Computed values

DFT (r2SCAN) gives monoclinic TlCu₃S₂ (space group C2/m) a Cu–S nearest-neighbor distance of 2.22 Å and a Tl–S nearest-neighbor distance of 3.24 Å. r2SCAN+rVV10 predicts that cubic Rb₂PdSnBr₆ (space group Fm3̄m) has a Pd–Br nearest-neighbor distance of 2.63 Å, a Sn–Br nearest-neighbor distance of 2.79 Å and a Rb–Br nearest-neighbor distance of 3.83 Å.